First-principles data

## wurtzite Al0.75Sc0.25N with Ga on 8.33% of the cation sites, (0001) film at +3% biaxial strain, one quasi-random Al32Sc12Ga4N48 cell, single domain
DFT (r2SCAN) results
remark: not checked against measurements
elastic constant C11: 293 GPa
elastic constant C12: 117 GPa
elastic constant C13: 119 GPa
elastic constant C33: 188 GPa
elastic constant C44: 119 GPa

## polar orthorhombic (Pca21) Hf0.5Zr0.5O2 with Co on 3.12% of the cation sites and compensating vacancies on 1.56% of the O sites, fully relaxed, one Zr16Hf15CoO63 special quasirandom structure (SQS), single-domain, x_1 along the long axis and x_3 along P, with P referenced to fluorite
hybrid DFT (HSE06) results
remark: not checked against measurements
elastic constant C11: 345 GPa
elastic constant C22: 396 GPa
elastic constant C33: 398 GPa
elastic constant C23: 128 GPa
elastic constant C13: 100 GPa
elastic constant C12: 130 GPa

## wurtzite Ga0.75Sc0.25N with B on 2.08% of the cation sites, stress-free, one quasi-random Ga35Sc12BN48 cell, single domain
r2SCAN+rVV10 results
remark: not checked against measurements
elastic constant C11: 304 GPa
elastic constant C12: 145 GPa
elastic constant C13: 122 GPa
elastic constant C33: 268 GPa
elastic constant C44: 83 GPa

## polar orthorhombic (Pca21) ZrO2 with Y on 6.25% of the cation sites and Ta on 6.25% of the cation sites, one Zr28Y2Ta2O64 quasi-random supercell as a single-domain (001) film, equibiaxial strain of 0%, Voigt axes set with 1 on the long axis and 3 on the polarization vector counted from the fluorite structure
DFT (r2SCAN) results
remark: not checked against measurements
elastic constant C11: 340 GPa
elastic constant C22: 381 GPa
elastic constant C33: 373 GPa
elastic constant C23: 125 GPa
elastic constant C13: 100 GPa
elastic constant C12: 131 GPa

## polar orthorhombic (Pca21) HfO2 with Ni on 3.12% of the cation sites and compensating vacancies on 1.56% of the O sites, fully relaxed, one Hf31NiO63 special quasirandom structure (SQS), single-domain, x_1 along the long axis and x_3 along P, with P referenced to fluorite
r2SCAN+rVV10 results
remark: not checked against measurements
elastic constant C11: 387 GPa
elastic constant C22: 399 GPa
elastic constant C33: 399 GPa
elastic constant C23: 132 GPa
elastic constant C13: 117 GPa
elastic constant C12: 149 GPa

## polar orthorhombic (Pca21) ZrO2 with Sr on 3.12% of the cation sites and compensating vacancies on 1.56% of the O sites, one Zr31SrO63 quasi-random supercell as a single-domain (001) film, equibiaxial strain of +2%, Voigt axes set with 1 on the long axis and 3 on the polarization vector counted from the fluorite structure
DFT-PBEsol results
remark: not checked against measurements
elastic constant C11: 240 GPa
elastic constant C22: 328 GPa
elastic constant C33: 319 GPa
elastic constant C23: 102 GPa
elastic constant C13: 74 GPa
elastic constant C12: 74 GPa

## noncentrosymmetric orthorhombic Pca2₁ polymorph of ZrO2, (111) thin film under 0% epitaxial strain, equal biaxial, single-domain, Cartesian 1 along the longest lattice vector, 3 along +P with fluorite as the zero of polarization
DFT (r2SCAN) results
remark: not checked against measurements
elastic constant C11: 357 GPa
elastic constant C22: 388 GPa
elastic constant C33: 380 GPa
elastic constant C23: 126 GPa
elastic constant C13: 103 GPa
elastic constant C12: 137 GPa

## Mg/Ta co-substituted wurtzite GaN with cation-site fractions of 25% Mg and 12.5% Ta, single-domain, fully relaxed Ga30Mg12Ta6N48 supercell, one special quasi-random structure
hybrid DFT (HSE06) results
remark: not checked against measurements
elastic constant C11: 286 GPa
elastic constant C12: 120 GPa
elastic constant C13: 99 GPa
elastic constant C33: 260 GPa
elastic constant C44: 79 GPa